First-principles data

Crystal; System; Functional; Remark; Transport cross-section σ_tr at E = 100 eV [Å²]; Transport cross-section σ_tr at E = 300 eV [Å²]; Transport cross-section σ_tr at E = 1000 eV [Å²]; Transport cross-section σ_tr at E = 3000 eV [Å²]
isolated neutral O–Cl atom pair; lowest electronic state found, classical scattering by the repulsive part of the potential, by centre-of-mass energy; scalar-relativistic Hartree-Fock; not checked against measurements; 2.02; 1.20; 0.507; 0.201
isolated neutral As–Tl atom pair; lowest electronic state found, classical scattering by the repulsive part of the potential, by centre-of-mass energy; scalar-relativistic Hartree-Fock; not checked against measurements; 4.98; 3.24; 1.86; 1.02
isolated neutral Xe–Hg atom pair; lowest electronic state found, classical scattering by the repulsive part of the potential, by centre-of-mass energy; scalar-relativistic ωB97M-V; not checked against measurements; 6.13; 4.00; 2.33; 1.30
isolated neutral Y–Hf atom pair; lowest electronic state found, classical scattering by the repulsive part of the potential, by centre-of-mass energy; scalar-relativistic MP2; "not checked against measurements; far from CCSD(T), as second order isn't enough"; 4.94; 3.20; 1.83; 1.02
an isolated pair of neutral Cr and Au atoms; lowest electronic state found, classical scattering by the repulsive part of the potential, by centre-of-mass energy; scalar-relativistic LDA; not checked against measurements; 4.32; 2.76; 1.58; 0.867
isolated neutral Cl–Tl atom pair; lowest electronic state found, classical scattering by the repulsive part of the potential, by centre-of-mass energy; scalar-relativistic LDA; not checked against measurements; 4.44; 2.75; 1.50; 0.766
isolated neutral Tc–Pd atom pair; lowest electronic state found, classical scattering by the repulsive part of the potential, by centre-of-mass energy; scalar-relativistic MP2; "not checked against measurements; less sure, as one determinant describes the pair poorly; far from CCSD(T), as second order isn't enough"; 4.56; 3.05; 1.80; 0.982
isolated neutral Ag–La atom pair; lowest electronic state found, classical scattering by the repulsive part of the potential, by centre-of-mass energy; scalar-relativistic PBE0; not checked against measurements; 5.28; 3.49; 2.03; 1.10